Calculated properties

Q: What does r²SCAN+rVV10 give for Ga3P4 in No. 1?
A: The volume is 20.1 Å³ per atom.

Q: What does r²SCAN+rVV10 give for NaVSe2 in No. 166 (remark: the magnetic order is undecided)?
A: The largest atomic moment is 1.90 μB and the magnetisation is 0.28 T.

Q: What does r²SCAN+U give for Cu3GeSi2O9 in P-1?
A: The net moment is 0.00 μB per atom.

Task: estimate the HSE result for LaPtNbO6 in No. 2.
Answer: volume 12.6 Å³ per atom